Formula	Space group	Functional	Reciprocal of the direction-averaged inverse hole effective mass [m_e]
tetragonal HfGeZrTiO₈	I4̄	SCAN	2.108